compound & space group & case & theory & mean phonon Γ/ω at 200 K (r2SCAN BTE) [%] & off-diagonal fraction κ$_{OD}$/κ$_{L}$ at 200 K (BTE, r2SCAN) [%] \\
\hline
Sn2BNSe2 & P21 & temperature: 200 & Boltzmann equation in r2SCAN+rVV10 & 1.95 & 4.71 \\